First-principles data

CdCu2S3SeSn in Cm
functional: r²SCAN+SOC
remark: The undoped crystal's own electrons and holes change the coefficient by 10 μV/K or more up to 10¹⁸ per cm³ at 300 K, up to 10¹⁹ at 600 K and up to 10²⁰ at 900 K, and the second set's often at heavier doping and lower temperature too. Those values, of which some even have their sign reversed, hang on the gap, and on giving electrons and holes the same relaxation time. r2SCAN usually makes a gap too narrow. HSE06 gives these bands a gap of 0.97 eV
Seebeck coefficient α without doping (third most conductive axis, T = 300 K): -284 μV/K
Seebeck coefficient α without doping (third most conductive axis, T = 600 K): -104 μV/K
Seebeck coefficient α without doping (third most conductive axis, T = 900 K): -64 μV/K